Simulation summary

Crystal  System  Method  Remark  Log10 of the Eyring rate per bond in s⁻¹ (80 °C, 1 mol/L of preassociated etchant)  Log10 of the Eyring rate per bond in s⁻¹ (160 °C, 1 mol/L of preassociated etchant)
the aqueous cleavage of the Si-O bond of Si(OH)2F-OSi(OH)3 (a cluster model of SiO2) by water (helped by H2SO4)  3 further explicit waters, etchant at 1 mol/L, its parts already together, associative path  LC-ωPBE-D3(BJ)/SMD//B3LYP-D4  this method missed its lab check; the change with temperature is unreliable  2.1  1.9